First-principles data

compound	space group	case	method	remark	result
hexagonal Hf3Ti2Ge3	P63/mcm	Ga replacing Ge (Ga(Ge)), 1 in 12	DFT-PBEsol	-	N(E) within ~0.4 eV of EF 0.555 states/eV per atom
α-Sn	-	substitutional Al impurity (Al(Sn)), 3.12% Al	DFT-PBEsol	doubtful	N(E) within ~0.4 eV of EF 0.149 states/eV per atom
rock-salt TiN	Fm-3m	-	HISS	-	N(E) within ~0.4 eV of EF 0.301 states/eV per atom
Mn3Co2Te6	R-3	-	PBEsol+SOC	-	N(E) within ~0.4 eV of EF 0.793 states/eV per atom; largest atomic spin magnetic moment 3.133 Bohr magnetons; largest absolute orbital contribution to an atom's magnetic moment 0.067 Bohr magnetons
Ag2Ga2SSe3	P1	-	DFT-PBEsol	-	N(E) within ~0.4 eV of EF 0.161 states/eV per atom
hexagonal BaNi3Zn2	P6/mmm	-	DFT (LDA)	-	N(E) within ~0.4 eV of EF 0.502 states/eV per atom
IrSn2	Fm-3m	Ag substituting for Sn, 1 in 16	DFT (r2SCAN)	-	N(E) within ~0.4 eV of EF 0.460 states/eV per atom
D022 VAl3	I4/mmm	Sr substituting for V, 1 in 9	hybrid DFT (HSE06)	-	N(E) within ~0.4 eV of EF 0.185 states/eV per atom
tetragonal Ni12In2AlGa	I4/mmm	-	DFT-PBEsol	-	N(E) within ~0.4 eV of EF 1.050 states/eV per atom; spin polarization P close to the Fermi level -25.63 %; largest atomic spin magnetic moment 0.322 Bohr magnetons; E_mix (ref. Ni6InGa and Ni6InAl, both P4/mmm) 0.772 meV/atom
trigonal HfNb3V2N6	P3m1	Ti replacing Hf (Ti(Hf)), 1 in 4	hybrid DFT (HSE06)	-	N(E) within ~0.4 eV of EF 0.203 states/eV per atom
Ag4Cu	C2/m	neutral N interstitial, 30-atom cell	DFT (LDA)	-	N(E) within ~0.4 eV of EF 0.269 states/eV per atom
orthorhombic MnFe3Ni8	F222	-	DFT-PBEsol	-	N(E) within ~0.4 eV of EF 1.069 states/eV per atom; spin polarization P close to the Fermi level -30.44 %; largest atomic spin magnetic moment 2.825 Bohr magnetons
cubic Y4IrIn	F-43m	Ru replacing Ir (Ru(Ir)), 1 in 4	hybrid DFT (HSE06)	-	N(E) within ~0.4 eV of EF 0.607 states/eV per atom
UCo3	R-3m	Nb substituting for U (20-fold site), 11.1% Nb	hybrid DFT (HSE06)	-	N(E) within ~0.4 eV of EF 0.725 states/eV per atom
tetragonal ZrNbSn	I4/mmm	Pb replacing Sn (Pb(Sn)), 1 in 10	optB88-vdW	-	N(E) within ~0.4 eV of EF 0.599 states/eV per atom
Sr2Pt4Zn3Ga	P-4m2	neutral Pt vacancy (site 1 of 3), 30-atom cell	hybrid DFT (HSE06)	-	N(E) within ~0.4 eV of EF 0.304 states/eV per atom